magnesium oxide [Fm-3m], Mg-site Hg, charge -1, spin 1/2, about Oh symmetry, nucleus: Mg with 6 O at 2.08 to 2.10 Å, 5.95 Å from the atom with the most spin, mean of 12 alike by HSE => CQ(²⁵Mg) -0.81 MHz, atomic spin population (Voronoi partitioning) 0.001 electrons
hexagonal gallium nitride, Ga-site Mn complexed with Ga-site Mg, charge +1, spin 1, about Cs symmetry, nucleus: Mg with 4 N at 2.02 to 2.14 Å, part of the defect, 3.19 Å from the atom with the most spin by HSE => CQ(²⁵Mg) 9.95 MHz, quadrupole asymmetry parameter 0.27, atomic spin population (Voronoi partitioning) 0.004 electrons, Ns↑ − Ns↓ in the atom's PAW sphere 0.001 electrons, p contribution to the site's PAW-sphere spin magnetisation 0.001 electrons
theta-alumina, H at an interstitial site complexed with Al-site Mg, charge -1, spin 1/2, on the Al site with 6 O at a mean 1.93 Å, about C1 symmetry, nucleus: Mg with 6 O at 1.97 to 2.12 Å, part of the defect, 2.52 Å from the atom with the most spin by PBEsol on HSE06 geometries (remark: this charge is never the stable one) => CQ(²⁵Mg) 5.19 MHz, atomic spin population (Voronoi partitioning) -0.001 electrons